According to PBE0, SbB4N5 [I-4] has a computed E_g^dir of 1.917 eV.

At the SG4 level, V2TiZr2N5 [R3m] shows a volume per atom of 9.9 Å3/atom.

According to SG4, Zr6AgAu [Pm-3] has a volume per atom of 20.5 Å3/atom.

According to rev-vdW-DF2, 1T-TiTe2 [P-3m1] has a DOS near E_F (about ±0.2 eV) of 0.501 states/eV per atom, an average Fermi velocity of 4.143 10⁵ m/s, a Voigt–Reuss–Hill shear modulus of 23.08 GPa, an isotropic Young's modulus in the Voigt–Reuss–Hill (VRH) scheme of 56.82 GPa, a second-order elastic constant C11 of 83.09 GPa and a second-order elastic constant C12 of 21.37 GPa.

At the PBEsol level, Mn5RuFe4 [P4/mmm] shows a DOS near E_F (about ±0.2 eV) of 1.149 states/eV per atom, a spin polarization near E_F of 57.17 % and a max. atomic spin moment m_s of 2.210 Bohr magnetons.

According to SG4, Ga4Al3SbAs6 [R3m] (shear strain of +0.75% between the [11-20] and [0001] directions) has a strain energy of 0.136 meV atom⁻¹ and a shearing stress (τ) of 0.245 GPa.

According to RPA@PBEsol, CoFeAl [I4mm] (remark: doubtful: it includes the strain energy of another functional's geometry) has a heat of formation of -0.23 eV per atom.

At the HSE06+BSE level, YLuTa2O8 [I-4] (remark: doubtful) shows a binding energy of the lowest zero-momentum exciton of 1.127 eV, a lowest dipole-allowed exciton energy of 5.390 eV and a real part of the complex refractive index at 589 nm with excitonic effects of 2.094.

At the PBEsol level, ordered Sn0.2Ge0.8Se0.6Te0.4 [I4mm] shows a heat of formation of -0.19 eV per atom.

According to PBEsol+DMFT, NbCo6Ti5 [Cmmm] has a largest persistent d-electron local moment in the paramagnet of 0.581 Bohr magnetons, a maximum instantaneous local moment of a d shell of 1.769 Bohr magnetons and a ratio of the quasiparticle effective mass to the band mass of 1.784.

At the SevenNet-0 (machine-learned potential) level, RbIrF6 [R-3m] shows a heat of formation of -1.92 eV per atom.

According to PBEsol, FeCo10Ni [Pmm2] (external pressure of 10 GPa) has a DOS near E_F (about ±0.4 eV) of 1.081 states/eV per atom, a spin polarization near E_F of -29.53 % and a max. atomic spin moment m_s of 2.258 Bohr magnetons.

At the PET-MAD-S 1.6 (machine-learned potential) level, CaLaSe2 [P4/mmm] shows a Voigt–Reuss–Hill shear modulus of 34.29 GPa, an isotropic Young's modulus in the Voigt–Reuss–Hill (VRH) scheme of 87.47 GPa, a second-order elastic constant C11 of 109.5 GPa, a second-order elastic constant C12 of 67.10 GPa, a second-order elastic constant C13 of 21.39 GPa and a second-order elastic constant C33 of 146.2 GPa.

According to PBEsol+D3(BJ), PbHg2Te3 [P-3m1] (at 1 GPa) has a DOS near E_F (about ±0.2 eV) of 0.330 states/eV per atom.

At the PBEsol level, Li2TlGaSe4 [Fmm2] shows a computed bandgap of 0.66 eV.

At the HSE06 level, MgZrAg [P4/nmm] shows a heat of formation of -0.15 eV per atom.